Calculated properties

Within PBE, indium orthoniobate (I-4m2) (at 15 GPa) (remark: doubtful: it includes the strain energy of another functional's geometry) is found to have an enthalpy relative to the Cmmm phase of 143.7 meV/atom.
WNb (R-3m) (at 12 GPa) was studied in PET-MAD-S 1.6 (machine-learned potential), where its enthalpy relative to the Cmmm phase equals 541.2 meV/atom.